Computed values

Be4Se3S (space group Amm2, No. 38) was studied in PBEsol (remark: without LO-TO splitting), where its highest phonon wavenumber at q = 0 (without LO–TO splitting) equals 580 1/cm.

HfSi (hafnium silicide) (space group P63/mmc, No. 194) was studied in r2SCAN, where its mass density equals 7.219 g/cc, its average nearest-neighbour interatomic distance equals 2.613 angstrom, its lattice constant a equals 4.583 angstrom, its c-axis length equals 5.225 angstrom and its shortest Hf nearest-neighbor distance equals 2.613 angstrom. Experimentally, HfSi (FeB type, Pnma) has a density of 10.27 g/cm³.

Within HSE06, ScAgGa (space group P-6m2) (+1.5% uniaxial strain along [1-100]) is found to have a N(E) within ~0.2 eV of EF of 0.499 states/eV per atom, a ⟨vF⟩ of 5.547 10⁵ m/s, an energy relative to the unstrained structure of 2.014 meV per atom and a uniaxial stress (tension positive) of 2.210 GPa.

Cd2Hg3Zn3S8 (space group P3m1) was studied in PBEsol, where its formation energy per atom equals -0.51 eV per atom.